Calculated properties

[DFT-r2SCAN] MnPt6Sb in P4/mmm: Sb 5p orbital occupancy per atom = 3.0, centroid of the occupied Sb 5p PDOS (EF = 0) = -5.83 eV
[r2SCAN+rVV10] Rb2NaIn3Br6 in C2/m: Rb 4p orbital occupancy per atom = 6.0, rubidium 4p band centre (filled states only, valence band top at zero) = -10.16 eV, In 5s orbital occupancy per atom = 1.9, indium 5s band centre (filled states only, valence band top at zero) = -2.30 eV, In 5p orbital occupancy per atom = 0.8, Br 4p orbital occupancy per atom = 5.6
[DFT-r2SCAN] CaCo4Si6 in I-42m: Co 3d orbital occupancy per atom = 8.1, centroid of the occupied Co 3d PDOS (EF = 0) = -2.52 eV, Si 3p orbital occupancy per atom = 2.8, centroid of the occupied Si 3p PDOS (EF = 0) = -4.24 eV
[DFT-r2SCAN] Ti6IrGa in Pm-3: Ti 3d orbital occupancy per atom = 2.9, centroid of the occupied Ti 3d PDOS (EF = 0) = -1.52 eV, Ir 5d orbital occupancy per atom = 7.9, centroid of the occupied Ir 5d PDOS (EF = 0) = -3.23 eV, Ga 4s orbital occupancy per atom = 1.2, centroid of the occupied Ga 4s PDOS (EF = 0) = -7.14 eV